First-principles data

According to PBEsol on r2SCAN+rVV10 geometries, a perovskite SrHfO3 supercell of 8 formula units with 2 Sr replaced by Bi and another 1 Sr removed (lowest-energy configuration found, zero stress, space group Pm, pseudocubic axes with a ≤ b ≤ c) (remark: not checked against measurements) has a mean Born effective charge Z*_aa of Sr of 2.53 e, an average Sr Born charge Z* parallel to b of 2.58 e, an average Born effective charge of Sr along the c axis of 2.61 e, a mean Born effective charge Z*_aa of Bi of 5.03 e, an average Bi Born charge Z* parallel to b of 3.43 e and an average Born effective charge of Bi along the c axis of 4.30 e.
According to G0W0@ωB97X-D3(BJ)//ωB97X-D3(BJ), gaseous TaCl5(NHMe2) (name: pentachloro(dimethylamine)tantalum) (remark: not checked against measurements) has an electron binding energy of occupied level 1, numbered downward from the highest with degenerate levels taken together of 10.7 eV, an electron binding energy of occupied level 2, numbered downward from the highest with degenerate levels taken together of 11.3 eV, an electron binding energy of occupied level 3, numbered downward from the highest with degenerate levels taken together of 11.4 eV, an electron binding energy of occupied level 4, numbered downward from the highest with degenerate levels taken together of 12.4 eV, an electron binding energy of occupied level 5, numbered downward from the highest with degenerate levels taken together of 12.6 eV and an electron binding energy of occupied level 6, numbered downward from the highest with degenerate levels taken together of 13.1 eV.
According to DFT-r2SCAN, K on W's site in WN (Pm-3m) has a q_Bader(K) of 0.60 e, a K site moment, m(K) of 0 μ_B, a relaxation volume ΔV_rel of 9.9 Å^3 and a nearest K–N separation of 2.27 Å.
At the PBE0-D3(BJ)/SMD//B3LYP-D4 level, the reaction in which H2O2 in water oxidizes the indium–arsenic bond of the InAs model cluster In(OH)2(H2O)-AsH2 (explicit solvation by 6 extra waters, 1 molar etchant, oxidation in more than one elementary step) (remark: this method missed its lab check; the metal has fewer neighbors than in many solids, so may react far more easily than its film; the metal may hold too few waters; ωB97M-V's barriers on metals are below measured ones) shows a ΔG‡ at 25 °C (maximum rise in G from the reactants or any prior minimum) of 115.0 kJ/mol and a lg(k/s⁻¹) per bond from Eyring theory at 25 °C and c(etchant) = 1 mol/L of -7.3.
At the HSE06 on r2SCAN geometries level, an O atom (bonded to 1 In and 2 Ga; 3.73 Å from the defect) at interstitial H (charge -1; as a hydroxyl; nearest metals Ga at 2.4 Å, In at 2.4 Å, Ga at 2.5 Å, Zn at 2.6 Å and Ga at 2.7 Å) in amorphous mixed oxide of indium, gallium and zinc in the atomic proportions 1:4:1 (remark: such values missed their lab check; a learned potential made the glass; metals trap two of the electrons, and in HSE06 such forms are almost never as stable as charge +1) shows a ¹⁷O C_Q of 6.19 MHz.
At the DFT-r2SCAN level, P-segregated Ru(0001)/TaN(0001) coincidence interface, with TaN in the WC prototype and N-terminated (solute at its lowest-energy site, one per 1.01 nm², with TaN strained 2.2% and 2.2% to fit a 16:13 surface-cell match at 13.9° rotation) (remark: an idealized interface, with no sites tried inside the TaN) shows a smallest P-Ru spacing around the P solute of 2.32 Å, a smallest P-N spacing around the P solute of 2.75 Å, a Bader partial charge of the P impurity atom of -0.12 e and an atomic volume of the P solute (Voronoi) of 12.9 Å^3.
According to optB88-vdW//rev-vdW-DF2, the reaction Al(C2H5)2(CH3O)* → Al(C2H5)(CH3O)* + C2H5* on Al-terminated D023-ZrAl3(110) (remark: this method puts whole depositions too far uphill) has a reaction energy with each species adsorbed separately of -0.17 eV.
According to DFT-HSE06, Si-site In complexed with H in the vicinity of the Si(001)–Si3N4 interface (depth in Si = 3.9 Å, relative to interface 1) (remark: one site in one model) has a total spin magnetic moment (q = 0) of 0.00 μ_B.
At the r2SCAN+rVV10 level, the reaction AsH3(g) + H* → AsH2* + H2(g) (exchange with a surface group; the two bonds swap partners) at a surface Ge atom on hydrogen-passivated germanium (001) surface with 2×1 periodicity (cell cross-section 2.56 nm² parallel to the surface) shows an As-Ge bond length of the newly formed bond in the product of 2.44 Å.
At the r2SCAN with semicore states level, a Zn atom (bonded to 4 O at 1.92 to 2.04 Å) in amorphous In-Ga-Zn oxide (In:Ga:Zn = 1:3:6) (defect-free, quenched sample 8) (remark: such values missed their lab check; a learned potential made the glass) shows a C_Q(⁶⁷Zn) of -18.2 MHz.
At the PBEsol on HSE06 geometries level, N on the O site paired with Ba on the Hf site in monoclinic hafnium(IV) oxide (charge +2, spin 1/2, on the O site with 3 Hf at a mean 2.08 Å, about C1 symmetry, nucleus: Ba with 9 O at 2.32 to 3.16 Å and 1 N at 2.85 Å, part of the defect, 2.85 Å from the atom with the most spin) shows a ¹³⁷Ba quadrupole coupling constant C_Q of 163 MHz and an atomic spin population (Voronoi partitioning) of 0.004 electrons.
At the TASK level, interstitial H near the interface of SiO2 on relaxed Si0.25Ge0.75(001) (1.8 Å from interface 2 toward the Si0.25Ge0.75 bulk, bonded to 1 Ge and 1 Si when q = +1, to 1 Si when q = -1) (remark: one site in one model; the same calculation in HSE06 missed its lab check) shows a U_eff (q = 0) of -0.04 eV.